DFT results

crystal	space group	system	method	remark	result
bare wurtzite ZnO(10-10)	-	reacted HCl (split into Cl (on Zn) and H (on O)), coverage 0.75 per nm²	r2SCAN on r2SCAN+rVV10 geometries	other products may be lower	ΔVL on adsorption with respect to the adsorbate-free substrate 0.10 eV
Ta₂C (tantalum carbide)	P3̄m1	vacancy-mediated migration of antimony, occupying the Ta lattice site, associated with a missing Ta atom	DFT (r2SCAN)	not checked against measurements	solute–vacancy binding energy (positive = attractive) 2.20 eV